Ca2WO5 (C2), (100) surface, ending in O over Ca, from the bulk band edges
functional: r2SCAN meta-GGA
ionization potential: 5.70 eV

Zr7Ca2O16(01-12) slab (R-3), outermost layer O, subsurface O and Zr, from the bulk band edges
functional: HSE06 hybrid DFT
ionization potential: 6.95 eV

V3O7(100) slab (C2/c), outermost layer O, subsurface O and VO, from the bulk band edges
functional: HSE06 hybrid DFT
ionization potential: 7.59 eV

Cr5AlSe8(100) slab (F-43m), outermost layer a half-occupied layer of Cr, subsurface 2 Se, from the bulk band edges
functional: HSE06 hybrid DFT
ionization potential: 5.18 eV

MnY2Se4(111) slab (Fd-3m), outermost layer a half-occupied layer of Y, subsurface Mn, from the bulk band edges
functional: r2SCAN+rVV10
ionization potential: 5.02 eV

erniggliite (SnTl2As2S6), (10-11) face, outermost layer S, subsurface Tl, from the bulk band edges
functional: HSE06 hybrid DFT
ionization potential: 6.17 eV

Nb6Mg3O11(01-11) slab (P-3m1), outermost layer Nb4O5, subsurface Mg, from the bulk band edges
functional: HSE06 hybrid DFT
ionization potential: 4.18 eV

double perovskite OsInSr2O6(010) slab, outermost layer O, subsurface O, from the bulk band edges
functional: HSE06 hybrid DFT
ionization potential: 5.84 eV

PtP2S6(001) slab (C2), outermost layer 3 S, subsurface P, from the bulk band edges
functional: HSE06 hybrid DFT
ionization potential: 6.74 eV

Ir2SrO6(0001) slab (P-31m), outermost layer a half-occupied layer of Sr, subsurface 3 O, from the bulk band edges
functional: HSE06 hybrid DFT
ionization potential: 3.82 eV

BaMg2Sb2 (I4/mmm), (101) surface, ending in half a plane of Ba over Mg, from the bulk band edges
functional: r2SCAN+rVV10
ionization potential: 2.83 eV

SrCa3IrO6 (C2), (110) surface, ending in Sr over O, from the bulk band edges
functional: r2SCAN meta-GGA
ionization potential: 2.97 eV